At the transition-state theory on rev-vdW-DF2//r2SCAN+rVV10 level, the reaction O-Hf(C5H5)2Cl* + H2O → O-Hf(C5H5)2(OH)* + HCl (co-reactant's ligand exchange; following O-H* + HfCp2Cl2 → O-Hf(C5H5)2Cl* + HCl; the grafted Hf is bonded to one O of the surface) on α-cristobalite SiO<sub>2</sub>(101) terminated by 4.9 non-geminal single silanol groups per nm² (1.63 nm² cell) (remark: r2SCAN+rVV10 missed its lab check on barriers; a higher saddle may lie on the way; the products lie above the transition state) shows a log10 of the rate of crossing the barrier in s⁻¹ (from the gas at 1 Torr, per free site, 100 °C) of -2.7, a log10 of the rate of crossing the barrier in s⁻¹ (from the gas at 1 Torr, per free site, 200 °C) of -1.8, a log10 of the rate of crossing the barrier in s⁻¹ (from the gas at 1 Torr, per free site, 300 °C) of -1.2, a log10 of the rate of crossing the barrier in s⁻¹ (from the gas at 1 Torr, per free site, 400 °C) of -0.7, a log10 of the rate constant of crossing the barrier in s⁻¹ (from the adsorbed state, 100 °C) of 0.3 and a log10 of the rate constant of crossing the barrier in s⁻¹ (from the adsorbed state, 200 °C) of 2.9.
At the transition-state theory on HSE06-D3(BJ)//r2SCAN+rVV10 level, the etch step (*Si)GeBr3 + HCl(g) → *SiH + GeBr3Cl(g) (HCl breaking the last Ge-Si back bond) on Si(111), with one H on each top Si atom (1.15 nm² cell) (remark: r2SCAN+rVV10 missed its lab check on barriers) shows a log10 of the rate of crossing the barrier in s⁻¹ (from the gas at 1 Torr, per free site, 25 °C) of -36.4, a log10 of the rate of crossing the barrier in s⁻¹ (from the gas at 1 Torr, per free site, 250 °C) of -19.5, a log10 of the rate of crossing the barrier in s⁻¹ (from the gas at 1 Torr, per free site, 600 °C) of -10.4, a log10 of the rate constant of crossing the barrier in s⁻¹ (from the adsorbed state, 25 °C) of -31.6, a log10 of the rate constant of crossing the barrier in s⁻¹ (from the adsorbed state, 250 °C) of -13.1 and a log10 of the rate constant of crossing the barrier in s⁻¹ (from the adsorbed state, 600 °C) of -3.2.